| formula | case | theory | remark | stable net charge throughout the forbidden gap of the 4H polytype of SiC [e] |
|---|---|---|---|---|
| C_Si near the nitrided SiO2/4H-SiC(11-20) interface | depth 6.8 Å in 4H-SiC, interface 1 | HSE06 | one site in one model; shallow levels aren't counted | 0.00 |